r2SCAN+U predicts that Co1 La3 Ni1 O8 Sr1 (Pm) has an absolute value of the nuclear quadrupole coupling constant of nickel of 13.1 MHz, a frequency of the uppermost Ni NQR line of 6.54 MHz, a main component V_zz of the EFG tensor at Co of -14.4 ×10²¹ V/m², an EFG asymmetry parameter η at the Co site of 0.37, an absolute value of the nuclear quadrupole coupling constant of cobalt of 146 MHz and a frequency of the uppermost Co NQR line of 30.8 MHz.
r2SCAN+rVV10 shifted to the HSE06 gap predicts that WO(Se2O5)(SeO3) (Cc) has a refractive index n at 11° from [100] (λ = 589 nm) of 2.08, a refractive index for 589 nm light polarised parallel to the b-axis of 2.08 and a refractive index at 589 nm at 37° to the c axis of 2.25.
r²SCAN gives Y2Au2Al3 (C2/m) an ε_1 at 633 nm of -6.5 and an imaginary part of the relative permittivity at 633 nm of 20.
r²SCAN gives Ca2 Hf1 O6 Rh1 (P21/c) a free-carrier plasma frequency of 0.30 eV, an RMS Fermi velocity of 0.63 ×10⁵ m/s, a λ × ρ_0 of 386 ×10⁻¹⁶ Ω m², a minimum plasma energy ħω_p of 0.25 eV, a maximum Drude plasma frequency of 0.33 eV and a ρλ product along the best axis of 335 ×10⁻¹⁶ Ω m².
HSE06 predicts that KEu2Si4O10F (P21/c) has a calculated electronic band gap of 2.05 eV.
r²SCAN predicts that Au3 La2 Zn5 (Ibam) has a density of states at the Fermi level of 0.52 per eV per atom.
r2SCAN+rVV10 predicts that Dy1 K1 S2 (R-3m) has a conduction-band effective mass of 0.54 m0.
r2SCAN+rVV10 gives O3 Sb1 Tl1 (P-31c) a ΔH_f of -1.43 eV per atom.
r²SCAN predicts that Co1 Hf1 (Immm) has a density of states at the Fermi level of 0.52 per eV per atom.
r2SCAN+rVV10 gives Bi3 La8 Se1 Te4 (R-3m) a reflectivity for light of wavelength 450 nm of 32 %, a reflectivity for light of wavelength 550 nm of 27 %, a reflectivity for light of wavelength 633 nm of 27 % and a reflectivity for light of wavelength 650 nm of 26 %.
r²SCAN gives Ag3 Al5 Ba2 (Ibam) an ε_2^inter(0.5 eV) of 90, an ε_2^inter(0.75 eV) of 48, an ε_2^inter(1 eV) of 34, an ε_2^inter(1.25 eV) of 27, an ε_2^inter(1.5 eV) of 21 and an ε_2^inter(2 eV) of 13.
r2SCAN+rVV10 gives Cs2Ce2SnS6 (C2/m) a tin 5s band centre (filled states only, valence band top at zero) of -4.77 eV, a Sn 5p electron count per atom (filled states) of 1.6, a S 3p electron count per atom (filled states) of 4.7 and a sulfur 3p band centre (filled states only, valence band top at zero) of -2.18 eV.
r²SCAN gives C2 P1 Sn1 Ti4 (P-6m2) an elastic stiffness C11 of 309 GPa, an elastic stiffness C12 of 86.1 GPa, an elastic stiffness C13 of 94.1 GPa, an elastic stiffness C33 of 320 GPa and an elastic stiffness C44 of 125 GPa.
r²SCAN gives Cu2Au3Zn4 (Immm) an ε_2^inter(0.5 eV) of 118, an ε_2^inter(0.75 eV) of 56, an ε_2^inter(1 eV) of 30, an ε_2^inter(1.25 eV) of 18, an ε_2^inter(1.5 eV) of 11 and an ε_2^inter(2 eV) of 6.3.
r²SCAN gives Al1 Au2 Ba1 (P63/mmc) a main component V_zz of the EFG tensor at Ba of -15.0 ×10²¹ V/m², an EFG asymmetry parameter η at the Ba site of 0.00, an absolute value of the nuclear quadrupole coupling constant of barium of 85.7 MHz, a frequency of the uppermost Ba NQR line of 42.9 MHz, a main component V_zz of the EFG tensor at Al of 2.86 ×10²¹ V/m² and an EFG asymmetry parameter η at the Al site of 0.00.
r²SCAN predicts that dellaite (Ca6Si3O11(OH)2) has a shear modulus of 48.1 GPa, an elastic modulus (E) of 123 GPa, a Poisson's coefficient ν of 0.28, a mass density of 2.99 g/cm³, a bulk modulus of 92.4 GPa and a universal anisotropy factor A_U of 0.22. Measurements on it find a density of 2.94 g/cm³ (dellaite, calculated from X-ray cell, synthetic).
r2SCAN+rVV10 predicts that S4 Sn1 U1 (C2/m) has a U 6d electron count per atom (filled states) of 2.8, a U 5f electron count per atom (filled states) of 2.7, a uranium 5f band centre (filled states only, valence band top at zero) of -1.65 eV, a Sn 5s electron count per atom (filled states) of 1.8, a tin 5s band centre (filled states only, valence band top at zero) of -4.94 eV and a Sn 5p electron count per atom (filled states) of 1.6.
r²SCAN gives Ba1 Cu1 Ge1 (P-6m2) a spectral position of the reflectivity minimum of 430 nm and a reflectance at the dip of 16 %.
r2SCAN+rVV10 shifted to the HSE06 gap predicts that AgSbSeS (R3m) has a calculated absorption onset relative to the band gap of 0.30 eV, an energy at which direct absorption first reaches 10 per micrometre of 2.11 eV, an α at 589 nm (direct transitions only) of 9.8 per μm and a maximum theoretical PV efficiency for a 0.5-micrometer-thick absorber (direct absorption only) of 19.6 %.
HSE06 gives Au1 Hg1 Rb1 S2 (P2/c) a calculated E_g^dir of 2.94 eV, a calculated energy gap including spin-orbit interaction of 2.42 eV and a calculated minimum direct band gap with spin-orbit coupling of 2.88 eV.
r²SCAN predicts that Re2 Zr1 (P63/mmc) has a density of states at the Fermi level of 0.76 per eV per atom.
r2SCAN+rVV10 shifted to the HSE06 gap gives full-Heusler Sr2AuBi an α at 589 nm (direct transitions only) of 65 per μm and a maximum theoretical PV efficiency for a 0.5-micrometer-thick absorber (direct absorption only) of 18.5 %.
r2SCAN+rVV10 gives C17H14N2O3 (P-1) a mean atoms-in-molecules (AIM) basin volume for C of 10.0 Å^3, a mean atoms-in-molecules (AIM) basin volume for H of 5.2 Å^3, a mean atoms-in-molecules (AIM) basin volume for O of 17.5 Å^3 and a mean atoms-in-molecules (AIM) basin volume for N of 15.1 Å^3.
r²SCAN gives Au1 Ba2 Ga1 Rh1 (P4/nmm) (remark: metallic, and in good metals electrons carry most of the heat) a Pugh ratio (K/G) of 1.90, a longitudinal wave velocity of 2.74 km s⁻¹, a shear-wave speed c_s of 1.52 km s⁻¹, an average sound velocity of 1.69 km s⁻¹, a Debye temperature θ_D of 160 K and a minimum phonon thermal conductivity of 0.32 W/m·K.
r2SCAN+rVV10 predicts that As1 Hg3 I1 Se4 (P63mc) has an average volume per atom of 28.9 A^3/atom.
r2SCAN+rVV10 gives C13H22B2N2Zn (P-1) a shear modulus of 4.2 GPa, an elastic modulus (E) of 11.1 GPa, a Poisson's coefficient ν of 0.34, a mass density of 1.40 g/cm³, a bulk modulus of 10.6 GPa and a universal anisotropy factor A_U of 3.8.
r2SCAN+rVV10 predicts that C14H16CdI2N4O2 (C2/c) has an average Bader charge of N of -1.34 e, an average Bader charge of H of 0.13 e, an average Bader charge of Cd of 0.97 e, an average Bader charge of C of 0.42 e, an average Bader charge of O of -1.24 e and an average Bader charge of I of -0.53 e.
r2SCAN+U predicts that Ba2PuAmO6 (Immm) has a fully spin-polarised energy range at the top of the valence band of 1.81 eV and a width of the fully spin-polarized energy window above the CBM of 1.51 eV.
r²SCAN predicts that Bi4 Pd5 (C2/m) has an elastic stiffness C11 of 135 GPa, an elastic stiffness C12 of 97.8 GPa, an elastic stiffness C13 of 99.0 GPa, an elastic stiffness C22 of 119 GPa, an elastic stiffness C23 of 100 GPa and an elastic stiffness C33 of 121 GPa.
r2SCAN+rVV10 predicts that Br1 Cl1 Cu2 I1 K1 (P21/m) has an average volume per atom of 25.7 A^3/atom.
r2SCAN+rVV10 predicts that Ba3EuBr4F4 (P4mm) has a Ba 5p electron count per atom (filled states) of 5.9, a barium 5p band centre (filled states only, valence band top at zero) of -14.39 eV, a Eu 5d electron count per atom (filled states) of 0.7, a europium 5d band centre (filled states only, valence band top at zero) of -6.13 eV, a Eu 4f electron count per atom (filled states) of 7.0 and a europium 4f band centre (filled states only, valence band top at zero) of -0.08 eV.
r2SCAN+rVV10 predicts that Pb1 Te4 Y5 (I4/m) has a density of states at the Fermi level of 0.43 per eV per atom.